* H_i near the a-Y2O3/a-SiO2 interface, 3.8 Å inside a-Y2O3 from interface 1, coordinated by 1 O (q = +2) or 3 Y (q = -1): r²SCAN (remark: one site in one model; a metastable level in HSE06; includes a wider rearrangement of the stack; the H stays a proton, with its electrons on the stack's own atoms; not converged with the cell's size; its depth differs with its charge; the same calculation in HSE06 missed its lab check) transition level above valence band of amorphous Y2O3 (0/-1) 1.30 eV